| Crystal | Symmetry | Case | Theory | Remark | Result |
|---|---|---|---|---|---|
| KLaRu2O6 | I-42m | +1.5% biaxial strain in the (001) plane | PBEsol | - | density of states within about 0.2 eV of the Fermi level 0.773 states/eV per atom; spin polarisation near the Fermi level -14.74 %; largest spin moment on one atom 0.266 μB |
| B2 PdCu | - | at 6 GPa | PBEsol | doubtful | density of states within about 0.2 eV of the Fermi level 0.674 states/eV per atom |
| Ba2ZrFeO6 | No. 225 | at 12 GPa | PBE | doubtful | density of states within about 0.2 eV of the Fermi level 0.364 states/eV per atom; spin polarisation near the Fermi level -100 %; largest spin moment on one atom 1.643 μB |
| L21 VCo2Sn | - | - | PBEsol | - | density of states within about 0.2 eV of the Fermi level 1.192 states/eV per atom; mean Fermi velocity 1.483 10⁵ m/s; spin polarisation near the Fermi level 47.38 %; shear modulus (Hill average) 70.08 GPa; Young's modulus (Hill average) 187.9 GPa; elastic constant C11 248.5 GPa |
| TiNbMo4 | No. 10 | - | r2SCAN | - | density of states within about 0.2 eV of the Fermi level 0.753 states/eV per atom |
| InAlP2 | No. 166 | - | PBE | - | density of states within about 0.2 eV of the Fermi level 0.465 states/eV per atom; mean Fermi velocity 5.786 10⁵ m/s |
| Nb | - | at 8 GPa | r2SCAN | - | density of states within about 0.2 eV of the Fermi level 1.386 states/eV per atom; mean Fermi velocity 6.110 10⁵ m/s |
| hcp Y | P63/mmc | - | r2SCAN | - | density of states within about 0.2 eV of the Fermi level 1.826 states/eV per atom; mean Fermi velocity 3.003 10⁵ m/s |
| CeZn5 | P6/mmm | -1.2% biaxial strain in the (11-20) plane | RPBE+D3 | doubtful | density of states within about 0.2 eV of the Fermi level 1.137 states/eV per atom; spin polarisation near the Fermi level 58.78 % |
| TiTaGe2Si2 | No. 22 | [010], [001] shear strain component = +1.5% | PBE+SOC | - | density of states within about 0.2 eV of the Fermi level 0.289 states/eV per atom |
| TaSnTe4 | - | two-dimensional crystal, biaxial strain ε∥ = +1% | RPBE+SOC | doubtful | density of states within about 0.2 eV of the Fermi level 0.305 states/eV per atom |
| CrMnCl6 | No. 146 | - | LDA | - | density of states within about 0.2 eV of the Fermi level 0.649 states/eV per atom; spin polarisation near the Fermi level 99.98 %; largest spin moment on one atom 3.514 μB |
| Al4N2PAs | No. 6 | - | PBE | - | density of states within about 0.2 eV of the Fermi level 0.088 states/eV per atom |
| Mn2Fe3Co3 | Pmm2 | +1.2% uniaxial strain along [100] | r2SCAN | - | density of states within about 0.2 eV of the Fermi level 1.048 states/eV per atom; spin polarisation near the Fermi level -48.70 %; largest spin moment on one atom 2.928 μB |
| CuZr | No. 63 | +1% [001] uniaxial strain | PBE | - | density of states within about 0.2 eV of the Fermi level 0.944 states/eV per atom; mean Fermi velocity 2.385 10⁵ m/s |
| CdSnTe2 | No. 187 | - | optB88-vdW | - | density of states within about 0.2 eV of the Fermi level 0.342 states/eV per atom |
| MoReS4 | - | sheet | PBE+SOC | - | density of states within about 0.2 eV of the Fermi level 0.549 states/eV per atom |
| WP | P-6m2 | -2% uniaxial strain along [11-20] | rVV10 | - | density of states within about 0.2 eV of the Fermi level 0.402 states/eV per atom; mean Fermi velocity 6.517 10⁵ m/s; energy relative to the unstrained cell 5.297 meV/atom; uniaxial stress, positive in tension -5.717 GPa |
| CuSiSb2 | No. 123 | at 4 GPa | AM05 | - | density of states within about 0.2 eV of the Fermi level 0.483 states/eV per atom |
| Fe2NiSi | No. 216 | - | PBEsol | - | density of states within about 0.2 eV of the Fermi level 0.991 states/eV per atom; mean Fermi velocity 2.773 10⁵ m/s; spin polarisation near the Fermi level -50.23 %; largest spin moment on one atom 2.472 μB |
| WMoAgAl5 | No. 123 | - | LAK | - | density of states within about 0.2 eV of the Fermi level 0.114 states/eV per atom |
| AuO2F6 | No. 2 | - | rev-vdW-DF2 | doubtful: the average over energy may be far from the value at the Fermi level itself, and can even change the other way | density of states within about 0.2 eV of the Fermi level 0.995 states/eV per atom |
| MnFe2Co | R-3m | -2% uniaxial strain along [11-20] | PBE | doubtful | density of states within about 0.2 eV of the Fermi level 1.339 states/eV per atom; mean Fermi velocity 2.800 10⁵ m/s; spin polarisation near the Fermi level -12.26 %; largest spin moment on one atom 1.768 μB; energy relative to the unstrained cell 3.365 meV/atom; uniaxial stress, positive in tension -5.199 GPa |
| Ta3Nb2C5 | No. 12 | (001) plane strained biaxially by -2.4% | PBE | - | density of states within about 0.2 eV of the Fermi level 0.324 states/eV per atom; energy relative to the unstrained cell 29.62 meV/atom; mean in-plane stress, positive in tension -18.15 GPa |
| TiReS4 | No. 187 | keeping the WReS4 lattice | r²SCAN+D3(BJ) | - | density of states within about 0.2 eV of the Fermi level 0.495 states/eV per atom; spin polarisation near the Fermi level 56.94 %; largest spin moment on one atom 0.428 μB |
| Al2Sn | I4/mmm | - | PBE | doubtful | density of states within about 0.2 eV of the Fermi level 0.432 states/eV per atom; mean Fermi velocity 12.37 10⁵ m/s |
| NiAs-type MoN | - | +1.2% [0001] uniaxial strain | PBE | - | density of states within about 0.2 eV of the Fermi level 0.493 states/eV per atom; mean Fermi velocity 6.686 10⁵ m/s; energy relative to the unstrained cell 2.623 meV/atom; uniaxial stress, positive in tension 7.247 GPa |
| bcc Ta | - | +1.6% [110] uniaxial strain | PBE | - | density of states within about 0.2 eV of the Fermi level 1.365 states/eV per atom; mean Fermi velocity 5.795 10⁵ m/s; energy relative to the unstrained cell 2.612 meV/atom; uniaxial stress, positive in tension 2.985 GPa |
| HfZrCrN3 | No. 156 | - | PBEsol | not the ground state | density of states within about 0.2 eV of the Fermi level 0.323 states/eV per atom; spin polarisation near the Fermi level -7.50 %; largest spin moment on one atom 1.934 μB |
| CsMoF3 | Pm-3m | - | r2SCAN | - | density of states within about 0.2 eV of the Fermi level 0.155 states/eV per atom; spin polarisation near the Fermi level 100 %; largest spin moment on one atom 3.451 μB |
| KCaWNbO6 | No. 216 | at 2.5 GPa | LAK | - | density of states within about 0.2 eV of the Fermi level 0.237 states/eV per atom |
| HfCrCSi | R3m | at 6 GPa | LDA | - | density of states within about 0.2 eV of the Fermi level 0.530 states/eV per atom; mean Fermi velocity 2.351 10⁵ m/s |